Calculated properties

We ran RPBE//rev-vdW-DF2 on adsorbed cyclo-C(CH2CH3)(O)CHCHCHCH on the (111) surface of iridium (remark: the same calculation in rev-vdW-DF2 missed its lab check) and found that its ΔEf (vs. CH4(g), H2O(g), H2(g)) is 8.39 eV. When a Zn atom (with a share of the trapped electrons; neighbours O at 1.90, 1.94 and 2.19 Å; nearest metal In at 2.72 Å; 1.76 Å from the defect) at an O vacancy holding one H (charge -1; as H on metal; the missing O was bonded to 3 In and 1 Zn; nearest metals Zn at 1.8 Å, In at 1.8 Å, In at 2.2 Å, Zn at 2.9 Å and In at 3.2 Å) in a-InZnO (In:Zn = 2:1) is calculated with r2SCAN (remark: such values missed their lab check; a learned potential made the glass; it may ionize in a larger cell; metals trap two of the electrons, and in HSE06 such forms are almost never as stable as charge +1), the electric quadrupole interaction constant C_Q(⁶⁷Zn) is 26.2 MHz and the ηQ is 0.66. When the Pd(001)/P4mm-BaTiO3(001)/Pd(001) junction in short circuit (16 cation planes thick, ending in TiO2 below and BaO above, fcc Pd strained to fit the film, abrupt single-domain model, polarized toward the top interface) is calculated with HSE06 band edges on the r2SCAN+rVV10 line-up (remark: this method missed its lab check), the φBn at the interface where P points from the electrode into the film is 0.95 eV, the electron Schottky barrier height with polarization pointing toward the interface is 1.12 eV, the hole Schottky barrier height with polarization pointing away from the interface is 2.38 eV and the hole injection barrier at the electrode to which the polarization points is 2.22 eV. When an In atom (bonded to 5 O; 3.18 Å from the defect) at an O vacancy holding one H (charge +1; as H on metal; the missing O was bonded to 2 In, 1 Ga and 1 Zn; nearest metals Zn at 2.1 Å, Ga at 2.2 Å, In at 2.6 Å, In at 2.7 Å and Ga at 3.3 Å) in amorphous InGaZnO4 with a low mass density of 4.75 g cm⁻³ is calculated with LAK on r2SCAN geometries (remark: such values missed their lab check, which had only other elements; a learned potential made the glass; the sign means little, as η is near 1), the indium-115 quadrupolar coupling C_Q is -103 MHz. We ran PBE0-D3(BJ)/SMD//B3LYP-D4 on the aqueous-phase Ge–O bond-breaking reaction between HCl and GeH3-OH (3 additional explicit water molecules, 1 M preassociated etchant, associative pathway) (remark: this method missed its lab check) and found that its Gibbs energy of activation at 25 °C taken as the largest increase from the reactants or any preceding minimum is 25.8 kJ/mol and its log10 of the reaction rate per bond in 1/s from the Eyring equation at 25 °C with the preassociated etchant complex at 1 M is 8.3. We ran r2SCAN on an O atom (bonded to 3 In and 1 Ga; to 3 In without the defect; 3.56 Å from the defect) at interstitial H (charge -1; as a hydroxyl; nearest metals In at 2.4 Å, In at 2.5 Å, In at 2.6 Å, In at 2.7 Å and In at 2.9 Å) in amorphous mixed oxide of indium, gallium and zinc in the atomic proportions 10:1:1 (remark: such values missed their lab check; a learned potential made the glass; the structure isn't a minimum in HSE06; it may ionize in a larger cell; metals trap two of the electrons, and in HSE06 such forms are almost never as stable as charge +1; includes a lasting rearrangement of the glass) and found that its ¹⁷O quadrupole coupling constant (C_Q) is -2.36 MHz and its ηQ is 0.86. We ran r2SCAN on Al-vacancy-assisted migration of Al-site Zr in aluminum nitride (path: the lowest for long-range travel, charge -2) (remark: a rival form or path lies close; not checked against measurements) and found that its ΔVm (> 0 if the migration barrier rises under compression) is 2.8 Å3, its rate of change of the diffusion barrier with equibiaxial tensile strain in the (001) plane is 93 meV/%, its lowest (signed) strain coefficient of the migration energy among orientations, under uniaxial tension along [100] is 20 meV/% and its highest change in migration barrier per unit tensile strain over all orientations, uniaxial stress along [100] is 43 meV/%. We ran r2SCAN-D4//PBE0-D3(BJ) on the gas-phase reaction SiI3OCH(CH2N(CH3)2)(CH3) → SiI3OCH(CH2NCH3)(CH3) + CH3 (remark: not checked against measurements; a species has a lower, rearranged form) and found that its enthalpy of reaction at 298 K is 258.3 kJ/mol. We ran DD-PBE0 on HSE06 geometries on an oxygen–hafnium divacancy (V_O–V_Hf) in ordered Hf0.5Zr0.5O2 (Pc) (polar orthorhombic phase, Hf and Zr in alternate (001) planes, charge -1, spin 1/2, on the O site with 2 Hf and 1 Zr at a mean 2.11 Å, about C1 symmetry, nucleus: O with 2 Zr at 2.10 Å, 1 O at 2.22 Å and 1 Hf at 2.70 Å, with the most spin) (remark: this charge is never the stable one) and found that its isotropic ¹⁷O HFCC is -38.4 MHz, its ¹⁷O dipolar hyperfine coupling T (A∥ = a_iso + 2T) is -104 MHz, its ¹⁷O quadrupole coupling constant is -10.7 MHz and its Voronoi atomic spin population ρ is 0.670 electrons. When the band of the symmetric Ge-Si stretch of SiH2 bonded to two Ge (one mode per cell) at the reacting site after the step SiH2(g) → SiH2* (at the two atoms of one dimer (bare Ge and bare Ge)) on bare Si(001) slab with the (2×1) reconstruction (in-plane cell area of 2.4 nm²) is calculated with PBEsol (remark: the product may have lower forms), the mean bond distance of the stretching bonds is 2.353 angstrom. When an isolated pair of neutral Nb and Sb atoms (lowest electronic state found, spin-unrestricted) is calculated with scalar-relativistic MP2 (remark: unlike r2SCAN's), the number of excess majority-spin electrons at a distance of 0.4 Å is 0.00, the number of excess majority-spin electrons at a distance of 0.45 Å is 0.00, the number of excess majority-spin electrons at a distance of 1.3 Å is 0.00, the number of excess majority-spin electrons at a distance of 1.8 Å is 2, the number of excess majority-spin electrons at a distance of 2 Å is 0.00 and the number of excess majority-spin electrons at a distance of 2.2 Å is 0.00. When β-Ga2O3 (C2/m) with Ta on 4.17% of the Ga sites (1.6×10²¹ cm⁻³) (periodic array of neutral dopants, site beside 6 O, at the undoped r2SCAN lattice, no spin-orbit coupling) is calculated with r2SCAN (remark: the same calculation in HSE06 missed its lab check), the calculated doped-minus-undoped band gap difference using the host-like band edges is 0.090 eV. We ran HSE06 on r2SCAN geometries on an In atom (bonded to 6 O; 3.76 Å from the defect) at an O vacancy holding one H (charge +1; as H on metal; the missing O was bonded to 1 In, 1 Ga and 1 Zn; nearest metals Zn at 1.7 Å, In at 2.1 Å, Ga at 2.5 Å, Ga at 3.0 Å and Zn at 3.6 Å) in amorphous In-Ga-Zn oxide (In:Ga:Zn = 2:1:1) (remark: such values missed their lab check, which had only other elements; a learned potential made the glass; includes a lasting rearrangement of the glass) and found that its indium-115 quadrupolar coupling C_Q is -217 MHz. We ran HSE06 on baddeleyite-type (P21/c) ZrO2 with 6.25% of O sites left empty and no charge compensation of the vacancies (no applied stress or strain, modeled with a Zr32O60 cell) (remark: not checked against measurements) and found that its shortest pseudocubic lattice parameter is 5.143 angstrom, its intermediate pseudocubic lattice parameter is 5.192 angstrom and its pseudocubic long-axis length is 5.306 angstrom. We ran scalar-relativistic r2SCAN on an isolated pair of neutral H and Pb atoms (lowest electronic state found, positive if the Pb end is positive) and found that its electric dipole moment at an internuclear distance of 0.7 Å is -0.34 D, its electric dipole moment at an internuclear distance of 0.8 Å is -0.47 D, its electric dipole moment at an internuclear distance of 0.9 Å is -1.47 D, its electric dipole moment at an internuclear distance of 1 Å is -1.48 D, its electric dipole moment at an internuclear distance of 1.1 Å is -1.35 D and its electric dipole moment at an internuclear distance of 1.2 Å is -1.12 D. We ran r2SCAN on the C–B complex (C_O–B_Si) in alpha-quartz silica (P3221) (most stable geometry for each charge state) (remark: not checked against measurements) and found that its (0/+1) defect level above the top of the valence band is 2.51 eV, its pressure coefficient of the (+1/0) transition level relative to the valence band maximum is 34 meV/GPa and its pressure coefficient of the (+1/0) transition level relative to the conduction band, as depth below the CBM is 59 meV/GPa. When rhombohedral scandium fluoride (R-3c) is calculated with rev-vdW-DF2 (remark: not checked against measurements; has imaginary modes), the formation free energy at 200 °C including harmonic vibrational contributions, with solid Sc and F2 gas at 1 bar as reference states is -3.764 eV atom⁻¹, the formation free energy at 300 °C including harmonic vibrational contributions, with solid Sc and F2 gas at 1 bar as reference states is -3.705 eV atom⁻¹ and the formation free energy at 400 °C including harmonic vibrational contributions, with solid Sc and F2 gas at 1 bar as reference states is -3.648 eV atom⁻¹. When the band of the Si-N stretch of NH2 bonded to Hf and Si (mixed with the motion of the slab's own bonds; 4 modes per cell) at the reacting site before the step N-HfCl3* + NH3 → N-HfCl2(NH2)* + HCl (earlier: HfCl4 binds at N-H and loses Cl as HCl) on β-Si3N4(0001) with 6.0 NH2 and 6.0 NH per nm² (1.5 nm² cell) is calculated with rev-vdW-DF2, the mean bond distance of the stretching bonds is 1.769 angstrom. We ran RPBE on fluorine at the Σ17 (530)[001] symmetric tilt boundary of bcc Mo (1 solute atom per 0.87 nm²) (remark: only its sign in r2SCAN was checked against measurements) and found that its ΔW_sep per solute atom (Rice-Wang), as-cleaved solute site, negative for embrittlement is -3.17 eV. When EtSH adsorbed on amorphous HfO2 with 6.7 OH per nm² (molecularly adsorbed at 0.84 per nm²) is calculated with r2SCAN+rVV10 (remark: one small patch, and a learned potential made the glass), the min. d(S–Hf), adsorbate S to surface Hf is 2.97 angstrom. We ran B3LYP-D4/C-PCM on the first TS along the Si-N cleavage path for attack of H3PO4 on the silicon nitride model cluster Si(NHSiH3)2F-NHSiH3 (solvent: water) (3 further explicit waters, etchant at 1 mol/L, associative path; at this point: Si-O forms) and found that its length of the Si–N bond to the leaving group is 1.728 angstrom, its imag. freq. (abs. value) is 32 cm-1, its forming Si–O bond distance is 2.796 angstrom and its angle between the forming bond and the leaving-group bond is 84 degrees. When one CO2 molecule in organosilica glass (SiCOH) with Si:CH3 = 3:1 (model composition Si30C10O55H30) is calculated with transition-state theory on r2SCAN+rVV10 (remark: not checked against measurements; the glass is a bond-switching model; uncertain by an order of magnitude or more; a real film may be far more permeable; in some cells one of the path's saddles is unconfirmed, so the barrier may be too low), the log10 permeability in mol/(m s Pa) at 200 °C (dilute-gas limit, median of 5 cells) is -17.7 and the log10 permeability in mol/(m s Pa) at 400 °C (dilute-gas limit, median of 5 cells) is -16.8. We ran r2SCAN on a Zn atom (neighbours O at 1.89, 1.97, 2.07 and 2.10 Å; H at 1.76 Å; nearest metal In at 3.00 Å; 1.76 Å from the defect) at interstitial H (charge 0; as H on metal; nearest metals Zn at 1.8 Å, Zn at 1.8 Å, In at 2.9 Å, In at 3.0 Å and Zn at 3.2 Å) in amorphous In-Zn oxide (In:Zn = 1:1) (remark: a learned potential made the glass; the structure isn't a minimum in HSE06; the isotropic part lacks core polarization; this form is never the stable one in HSE06) and found that its isotropic ⁶⁷Zn hyperfine coupling constant is -28.6 MHz, its principal value of A(⁶⁷Zn) with the smallest magnitude is -9.1 MHz, its ⁶⁷Zn hyperfine principal value (intermediate in magnitude) is -36.8 MHz and its largest-magnitude principal component of the zinc-67 hyperfine interaction is -39.9 MHz. When the H interstitial (H_i) in scandium trialuminide (Pm-3m) (a further low-energy defect structure, 6 Al adjacent to the H atom, which lies 2.04 Å from the closest ideal Al site) is calculated with PBEsol on rescaled r2SCAN geometries (remark: not checked against measurements), the energy relative to the most stable r2SCAN site (H with 2 Al and 2 Sc neighbors) excluding zero-point energy is 0.30 eV. When monolayer PtSe2 on monolayer HfSe2 (parallel, AbC BcA stacking) (site order bottom to top, uppercase = anion, coherently strained layers) is calculated with rev-vdW-DF2 (remark: not checked against measurements), the valence band edge referenced to the upper vacuum level is -5.676 eV and the CBM vs. vacuum (top surface) is -5.219 eV. We ran RPBE//rev-vdW-DF2 on an adlayer of atomic F on Ru/Si-terminated CsCl-type RuSi(110) (in-plane cell area 0.97 nm²) (remark: not checked against measurements; the surface itself rearranges; may be far too high, as forms that rebuild the surface were set aside) and found that its average formation energy per adsorbate at a coverage of 16.5 nm⁻², relative to gas-phase F2 is -2.91 eV. When non-polar orthorhombic (Pbcn) HfO2 with uncompensated vacancies on 6.25% of the O sites (no applied stress or strain, modeled with a Hf32O60 cell) is calculated with r2SCAN+rVV10, the mean atomic charge of Hf from Bader analysis is 2.57 e and the mean atomic charge of O from Bader analysis is -1.37 e. We ran optB86b-vdW on r2SCAN geometries on a Sn atom occupying a N lattice site (Sn_N) in dititanium nitride (P42/mnm) (element-rich limits at μi = μi(pure element) or where a vacancy formation energy reaches zero, other compounds neglected) (remark: not checked against measurements) and found that its solution energy of Sn under Ti-rich conditions, relative to bulk Sn is 5.26 eV and its solution energy of Sn under N-rich conditions, relative to bulk Sn is 9.61 eV. We ran r2SCAN+rVV10 on an isolated TiO2(101) slab of 5 cation layers cleaved from bulk anatase (I41/amd) (zero adsorbate coverage) (remark: not checked against measurements) and found that its ⟨q_Bader⟩ of cations in cation layer 1 (surface layer = 1, average of both faces) is 2.30 e, its ⟨q_Bader⟩ of cations in cation layer 2 (surface layer = 1, average of both faces) is 2.35 e and its ⟨q_Bader⟩ of cations in cation layer 3 (surface layer = 1, average of both faces) is 2.36 e. When aqueous [Al(OH)3-NH2]⁻ (before reaction begins at the bond denoted by the dash) is calculated with ωB97M-V/SMD//B3LYP-D4 (remark: continuum solvation is poor at so high a charge), the Wiberg index of the scissile Al–N bond to the leaving group is 0.68, the net atomic charge of the aluminum centre from intrinsic atomic orbitals is 1.45 e, the intrinsic atomic orbital (IAO) charge of the departing nitrogen is -1.14 e, the HOMO energy is -8.780 eV and the energy of the lowest unoccupied molecular orbital (which may be diffuse) is 0.698 eV. We ran detailed balance with unit sticking on rev-vdW-DF2 on cyclo[CH(SiI3)CHCHCHCH] adsorbed on Si-terminated IrSi(011) (axes b < a < c) (remark: this method missed its lab check on binding energies) and found that its log10 k_des (s⁻¹) at 200 °C is 0.0, its log10 k_des (s⁻¹) at 300 °C is 3.5 and its log10 k_des (s⁻¹) at 400 °C is 6.0. We ran scalar-relativistic r2SCAN on an isolated pair of neutral Nb and Pd atoms (lowest electronic state found) and found that its energy of the highest occupied orbital at an internuclear distance of 0.7 Å is -4.14 eV, its energy of the highest occupied orbital at an internuclear distance of 0.8 Å is -3.45 eV, its energy of the highest occupied orbital at an internuclear distance of 0.9 Å is -3.71 eV, its energy of the highest occupied orbital at an internuclear distance of 1 Å is -4.09 eV, its energy of the highest occupied orbital at an internuclear distance of 1.1 Å is -3.69 eV and its energy of the highest occupied orbital at an internuclear distance of 1.2 Å is -3.55 eV.